Computed values

Task: estimate the DFT (PBEsol) result for CrHfF6 (I4/mmm).
Answer: magnetic moment per atom 0.50 μ_B/atom

Task: estimate the DFT (PBEsol) result for Sc<sub>6</sub>IrCo<sub>5</sub> (Cmmm).
Answer: magnetic moment per atom 0.03 μ_B/atom

When unstrained Fe0.5Ni0.5 (alloy, Fm-3m) is measured, the saturation moment per atom is 1.56 μB (single crystal, 300 K, disordered, volume magnetization).
Q: What does HSE06 hybrid DFT give for L10 NiFe (+1.12% shear strain between [100] and [001])?
A: The magnetic moment per atom is 1.80 μ_B/atom.

Task: estimate the HISS result for CoC<sub>4</sub>N<sub>2</sub>H<sub>4</sub>Cl<sub>2</sub> (Cmmm).
Answer: magnetic moment per atom 0.08 μ_B/atom

Q: What does BEEF-vdW give for CoTi<sub>2</sub>Se<sub>4</sub> (C2/m)?
A: The magnetic moment per atom is 0.18 μ_B/atom.

Q: What does HSE12s give for Fe<sub>4</sub>Pt<sub>4</sub>Ni (I4/mmm)?
A: The magnetic moment per atom is 1.83 μ_B/atom.

Q: What does DFT (PBEsol) give for TiCo2Al2 (R3m) (-3% uniaxial strain along [0001])?
A: The magnetic moment per atom is 0.20 μ_B/atom.

Task: estimate the DFT (PBEsol) result for Ti<sub>5</sub>Ag<sub>3</sub> (P4/mmm).
Answer: magnetic moment per atom 0.08 μ_B/atom

Task: estimate the HSE06 hybrid DFT result for CaCo2O3 (Cmmm) (remark: doubtful: the run may have ended in a false, metastable or unconverged electronic or spin state).
Answer: magnetic moment per atom 0.60 μ_B/atom

Q: What does r2SCAN0 give for BaFeS<sub>2</sub>O<sub>8</sub> (P-3m1)?
A: The magnetic moment per atom is 0.33 μ_B/atom.

Q: What does TASK give for Rb2CuNiF6 (Fm-3m)?
A: The magnetic moment per atom is 0.21 μ_B/atom.

Q: What does TPSS give for CrIr<sub>3</sub> (Pm-3m) (+0.75% uniaxial strain along [111])?
A: The magnetic moment per atom is 0.30 μ_B/atom.

Task: estimate the DFT-LDA result for CaCoAgSi<sub>2</sub> (I-4m2).
Answer: magnetic moment per atom 0.10 μ_B/atom

Task: estimate the HSE06 hybrid DFT result for Ba<sub>2</sub>FePbO<sub>6</sub> (Fm-3m) (at 9 GPa) (remark: not the ground state).
Answer: magnetic moment per atom 0.40 μ_B/atom

Q: What does r2SCAN meta-GGA give for Ti<sub>2</sub>Ag<sub>3</sub> (I4/mmm) (at 15 GPa)?
A: The magnetic moment per atom is 0.41 μ_B/atom.

Q: What does r2SCAN meta-GGA give for MnCo<sub>2</sub>Pd<sub>4</sub>Pt (Fmm2)?
A: The magnetic moment per atom is 1.24 μ_B/atom.

Task: estimate the DFT (PBEsol) result for HfTaTi<sub>2</sub>O<sub>8</sub> (C2/m) (+1.5% biaxial strain in the (001) plane).
Answer: magnetic moment per atom 0.08 μ_B/atom

Task: estimate the HSEsol result for Fe<sub>3</sub>CoMn<sub>2</sub> (C2/m) (+1.6% biaxial strain in the (001) plane, other dimensions held).
Answer: magnetic moment per atom 2.93 μ_B/atom

Q: What does r2SCAN meta-GGA give for Mn<sub>3</sub>Co<sub>4</sub>Pt<sub>3</sub> (P3m1) (remark: doubtful)?
A: The magnetic moment per atom is 1.78 μ_B/atom.

Q: What does DFT (PBEsol) give for FeCo2Pb (Fm-3m)?
A: The magnetic moment per atom is 1.39 μ_B/atom.

Task: estimate the TASK result for Cr<sub>3</sub>NbZr<sub>2</sub>N<sub>6</sub> (P3m1).
Answer: magnetic moment per atom 0.66 μ_B/atom

Q: What does DFT (PBEsol) give for SrCaFeGeO6 (P4/nmm)?
A: The magnetic moment per atom is 0.36 μ_B/atom.

Q: What does DFT-LDA give for MnFe<sub>5</sub>Al<sub>6</sub> (P4/mmm) (+2.25% shear strain between [110] and [001])?
A: The magnetic moment per atom is 0.40 μ_B/atom.

Q: What does rSCAN give for SrBiFeNbO6 (R3) (-2.25% biaxial strain in the (0001) plane)?
A: The magnetic moment per atom is 0.40 μ_B/atom.